Simulation summary

hydroxyl-covered monoclinic HfO<sub>2</sub>(-111) with OH densities of 2.3 nm⁻² (terminal) and 2.3 nm⁻² (bridging), Hf atom (in C12H30HfN3; bonded to 3 N and C, and to 2 O of the surface) of the adsorbed product of the step O-H* + Hf(NEt2)4 → O-Hf(NEt2)3* + HNEt2, areal coverage of 0.76 per square nanometer
functional: r2SCAN ΔSCF on r2SCAN+rVV10 geometries
remark: not checked against measurements; the product may have lower forms; less sure for a transition metal in a compound
core-level Hf 4f7/2 binding-energy shift (relative to Hf bonded to 4 N in gaseous Hf(NEt2)4): 0.61 eV
initial-state part of the Hf 4f7/2 shift (relative to Hf bonded to 4 N in gaseous Hf(NEt2)4): 1.43 eV
final-state (screening) part of the Hf 4f7/2 shift (relative to Hf bonded to 4 N in gaseous Hf(NEt2)4): -0.82 eV